Calculated properties

a shorted capacitor of polar (Pca21) Hf0.5Zr0.5O2 (001) between O-ended RuO2(100) electrodes (8 cation planes thick, ordered alloy, rutile RuO2 strained to fit the film, abrupt single-domain model, polarization counted from cubic fluorite, with 1/2 N added for each outermost cation at its top interface, polarized toward the top interface, at the interface that the polarization points away from) was studied in r2SCAN+rVV10 (remark: not checked against measurements), where its N$_{contacts}$/A for O(film)–Ru(electrode) equals 7.6 per nm², its shortest O(film)–Ru(electrode) distance equals 1.78 Å, its interatomic distance averaged over O(film)···Ru(electrode) contacts equals 1.89 Å, its N$_{contacts}$/A for Hf(film)–O(electrode) equals 6.3 per nm², its shortest Hf(film)–O(electrode) distance equals 2.15 Å and its interatomic distance averaged over Hf(film)···O(electrode) contacts equals 2.37 Å.